According to DFT-PBEsol, a (010)-oriented Mo₃WTa surface (space group No. 8) (6.7 Å thick film) has a calculated band gap of 0.00 eV.